Calculated properties

Ti4CN (No. 119), biaxial ε_∥ = +1%, (001) plane; GFN1-xTB (tight binding); ΔE vs. the undeformed cell 2.307 meV per atom; average in-plane stress (tensile positive) 2.707 GPa
Cu3Au-type PtCu3; PBE; lowest ω_opt(Γ) (< 0 if imaginary) 134.6 1/cm
ErHf (P-6m2); PBEsol; a-axis lattice constant 3.264 Å; cell length c 5.233 Å; mass density 11.89 g/cm^3; mean distance to the closest neighbouring atom 3.225 Å
NbWMoNi (No. 216); PBE; atomic volume 15 A^3/atom
In5AlP6 (No. 8), +1.5% strain applied along the [001] axis; r2SCAN+D3(BJ); m_h* (harmonic average over directions) 0.214 m0
bcc gold; PET-OMat-S (machine-learned potential); elastic modulus C11 139.2 GPa; elastic modulus C12 140.6 GPa; elastic modulus C44 44.53 GPa
CoSb6Te2 (P-62m); PBEsol; atomic volume 26 A^3/atom
PtPdGe2 (No. 26), +2% strain applied along the [001] axis; PBEsol; a-axis lattice constant 3.604 Å; cell length b 6.111 Å; cell length c 5.842 Å; mass density 11.53 g/cm^3; mean distance to the closest neighbouring atom 2.496 Å; distance from platinum to the closest atom in its first coordination shell 2.484 Å
Na3GaO3 (No. 12); PBE; conduction-band effective mass 0.36 m0
KY3S3TeSe (No. 174); HSE06@PBE; theoretical band gap 1.8 eV
α-aluminum(III) oxide (No. 167), biaxial ε_∥ = -2.4%, (0001) plane; PBEsol; theoretical direct gap E_g,dir 6.190 eV; vs measured: unstrained Al2O3 (hR10, R-3c): band gap 8.7 eV (ceramic, >99% purity)
AuCr2FeO4 (C2/m); PBE; E_f -1.3 eV atom⁻¹
wurtzite AlN (P63mc), +3.38% shear strain between [1-100] and [0001]; PBEsol; low-frequency dielectric constant 9; vs measured: unstrained AlN (2H, P63mc): static permittivity 8.5
LiAuIn2Se4 (No. 82); PBEsol; E_f -0.5 eV atom⁻¹
NiAl5 (C2/m), +4.5% biaxial strain in the (001) plane, other dimensions held; r2SCAN (remark: doubtful); ΔE vs. the undeformed cell 42.10 meV per atom
In5PAs4 (R3m); GFN1-xTB (tight binding) (remark: without LO-TO splitting); maximum zone-center phonon frequency (no LO-TO splitting) 337 1/cm
cubic diamond (carbon), biaxial ε_∥ = -1%, (001) plane; GFN1-xTB (tight binding); conduction-band effective mass 0.37 m0; vs measured: unstrained C (diamond, Fd-3m): electron mass 0.386 m_e (single crystal, conductivity, time-resolved cyclotron resonance)
SrSi2 (P-3m1); MACE-MPA-0 (machine-learned potential) (remark: without LO-TO splitting); maximum zone-center phonon frequency (no LO-TO splitting) 361 1/cm
boron nitride, 2D sheet, uniaxial Δa/a_0 = +2.4% at fixed transverse dimensions, with a the shortest lattice vector; LDA; valence band maximum below the vacuum level 6.1 eV
MnCoNiGe (F-43m); SevenNet-l3i5 (machine-learned potential); E_f -0.2 eV atom⁻¹
ordered Cd0.5Zn0.5Cl2 (No. 12), biaxially strained by +2.4% in the (100) plane, cell otherwise fixed; PET-MAD-S 1.6+D3(BJ) (machine-learned potential); ΔE vs. the undeformed cell 7.748 meV per atom; average in-plane stress (tensile positive) 2.149 GPa
Pb2TiSnO6 (No. 107); PBE; m_h* (harmonic average over directions) 0.634 m0
Au3TaS2Te2 (No. 35), biaxially strained by -2.4% in the (010) plane, cell otherwise fixed; LDA; m_h* (harmonic average over directions) 0.244 m0; ΔE vs. the undeformed cell 11.14 meV per atom; average in-plane stress (tensile positive) -2.951 GPa
monoclinic Nb6C5 (C2/m), +1.2% uniaxial strain along [100]; PBEsol; density of states within about 0.4 eV of the Fermi energy 0.351 states/eV per atom
LiF2H (No. 166); revPBE+D3(BJ); E_f -2.3 eV atom⁻¹; vs measured: formation enthalpy -938.05 kJ/mol
BiRuO3 (R3m); PBEsol; mass density 9.473 g/cm^3; mean distance to the closest neighbouring atom 2.044 Å; a-axis lattice constant 5.729 Å; cell length c 6.625 Å; average Ru-site bond length (6 nearest neighbors) 2.010 Å
Li2RhGa (No. 216), in the unit cell of Li2AuGa; PBE; lowest ω_opt(Γ) (< 0 if imaginary) 121.6 1/cm
Cs3BrI2 (No. 139); SevenNet-l3i5 (machine-learned potential) (remark: without LO-TO splitting); maximum zone-center phonon frequency (no LO-TO splitting) 67 1/cm
CuInBi (No. 107); LDA (remark: doubtful: it includes the strain energy of another functional's geometry); E_f 0.2 eV atom⁻¹
CsPbClBr2 (No. 123), at p = 1.5 GPa; PBE; a-axis lattice constant 5.888 Å; cell length c 5.584 Å; mass density 4.593 g/cm^3; mean distance to the closest neighbouring atom 3.106 Å; distance from lead to the closest atom in its first coordination shell 2.792 Å; longest Pb–X distance (X = first-shell neighbor) 2.944 Å
AgSb2 (P21/c); PET-OMAD-S (machine-learned potential); atomic volume 29 A^3/atom
YNbN2S (No. 187); PBE0@PBE; theoretical direct gap E_g,dir 2.120 eV